| Formula | Theory | Remark | Bond dissociation energy at 0 K [eV] |
|---|---|---|---|
| gas-phase bond fission of TiCl₃(OH) yielding TiCl₂(OH) + Cl | ωB97M-V//ωB97X-D3(BJ) | not checked against measurements | 3.71 |
| the gas-phase dissociation Mo(CO)2 → Mo(CO) + CO | ωB97M-V//ωB97X-D3(BJ) | not checked against measurements; a ground state's spin is unsure | 1.60 |
| gas-phase dissociation B(OiPr)3 → B(OiPr)2 + OiPr | B2GP-PLYP-D3(BJ)//ωB97X-D3(BJ) | not checked against measurements | 5.83 |
| the gas-phase dissociation Zr(CH2tBu)Cl3 → ZrCl3 + CH2tBu | B2GP-PLYP-D3(BJ)//ωB97X-D3(BJ) | not checked against measurements | 2.96 |